DFT results

Formula & Symmetry & Case & Method & Remark & Result \\
\hline
rubidium niobium oxide Rb$_{4}$NbO$_{4}$ & C2/m, No. 12 & - & HSE06 & - & calculated VBM–CBM gap 0.00 eV \\
pyrite-type GeN2 & Pa-3 & +1% biaxial strain in the (001) plane & HSE06 & - & calculated lowest direct bandgap 4.155 eV \\
AgLi2AsS4 & I-42m & - & r2SCAN & - & static relative permittivity 7.7 \\
GaAl$_{2}$BSb$_{4}$ & Pm, No. 6 & - & HSE06 & - & electron band mass 0.21 mₑ \\
B$_{2}$PAs & P$\bar{4}$m2, No. 115 & under 8 GPa & LDA & doubtful & static relative permittivity 9.7 \\
KCuO & I4/mmm & - & r2SCAN & - & frequency of the lowest Γ-point optical mode (negative values denote imaginary frequencies) 61.08 1/cm; mean phonon thermal conductivity κ$_{ph}$ at a temperature of 300 K 2.777 W/(m·K); κ$_{lat}$ ⊥ c at 300 K 2.756 W/(m·K); phonon thermal conductivity along the c-axis at 300 K 2.819 W/(m·K); mean phonon thermal conductivity κ$_{ph}$ at 300 K, excluding phonon-isotope scattering 2.792 W/(m·K) \\
Nb-Cu compound NbCu & P4/mmm, No. 123 & - & LDA & - & frequency of the lowest Γ-point optical mode (negative values denote imaginary frequencies) 182.5 1/cm \\
rubidium lanthanum bismuth sulfide Rb$_{2}$LaBiS$_{4}$ & P2/m, No. 10 & - & r2SCAN & - & formation energy -1.57 eV per atom \\
Pt2Mo-type VNi2 & Immm & - & HISS & - & N(E) within ~0.2 eV of E$_{F}$ 0.538 states/eV per atom; mean Fermi velocity ⟨v$_{F}$⟩ 5.525 10⁵ m/s \\
La$_{2}$Br$_{4}$ICl & Amm2, No. 38 & under 1 GPa & r2SCAN & - & static relative permittivity 9.2 \\
barium arsenide BaAs$_{3}$ & P2$_{1}$/c, No. 14 & - & PET-MAD-S 1.6 (machine-learned potential) & - & formation energy -0.74 eV per atom \\
barium calcium sulfide Ba$_{2}$CaS$_{3}$ & P$\bar{3}$m1, No. 164 & - & r2SCAN & - & volume 29.6 Å^3/atom \\
Pd-Ag-Sn compound Pd$_{2}$AgSn & P4/mmm, No. 123 & cell parameters taken from Au$_{2}$AgSn & PBEsol+DMFT & - & calculated VBM–CBM gap 0.00 eV \\
lithium silver titanium selenide Li$_{2}$Ag$_{2}$TiSe$_{4}$ & C222, No. 21 & - & rMS-RPBEl & - & calculated lowest direct bandgap 1.711 eV \\
RuIr & P3m1 & - & PBEsol & - & volume 13.7 Å^3/atom \\
Cu-Sn compound Cu$_{5}$Sn & C2/m, No. 12 & - & PBEsol & - & frequency of the lowest Γ-point optical mode (negative values denote imaginary frequencies) 87.75 1/cm \\
calcium silver zinc silicide CaAgZnSi$_{2}$ & I$\bar{4}$m2, No. 119 & biaxially strained by -1.5% in the (001) plane & HSE06 & - & calculated VBM–CBM gap 0.00 eV \\
Ca$_{4}$Cl$_{3}$FAt$_{4}$ & I$\bar{4}$2m, No. 121 & - & rVV10 & - & frequency of the lowest Γ-point optical mode (negative values denote imaginary frequencies) -55.23 1/cm \\
Hf-Nb-Cu compound HfNbCu & P4/nmm, No. 129 & - & HSE12 & without LO-TO splitting & maximum zone-center phonon frequency (no LO-TO splitting) 243 1/cm \\
potassium cadmium tin oxide K$_{2}$CdSnO$_{4}$ & I$\bar{4}$, No. 82 & - & MACE-MPA-0 (machine-learned potential) & doubtful: it relaxed to a cell whose proportions differ from the given one's by over 8% & elastic modulus C$_{44}$ 22.65 GPa; ν (Hill average) 0.356; polycrystalline longitudinal sound velocity 3.785 km/s; v$_{t}$ (polycrystal) 1.789 km/s; Θ$_{D}$ (elastic) 223.0 K \\
NaCaAsO$_{4}$ & I$\bar{4}$, No. 82 & - & SevenNet-l3i5 (machine-learned potential) & without LO-TO splitting & maximum zone-center phonon frequency (no LO-TO splitting) 793 1/cm \\
FeRh2In & P4/mmm & at 9 GPa & HSE06 & - & N(E) within ~0.2 eV of E$_{F}$ 0.172 states/eV per atom; spin polarization near the Fermi level 42.38 %; largest local spin magnetic moment μ$_{spin}$ 3.725 μ_B \\
titanium indium oxide Ti$_{2}$InO & P6$_{3}$/mmc, No. 194 & - & MACE-MPA-0 (machine-learned potential) & - & arithmetic mean of the Voigt and Reuss shear moduli 54.12 GPa; VRH-averaged elastic modulus E 142.8 GPa; elastic modulus C$_{11}$ 171.5 GPa; elastic modulus C$_{12}$ 75.69 GPa; elastic modulus C$_{13}$ 123.1 GPa; elastic modulus C$_{33}$ 263.5 GPa \\
In3AlP2 & Ibam & - & HSE06 & - & calculated VBM–CBM gap 0.00 eV \\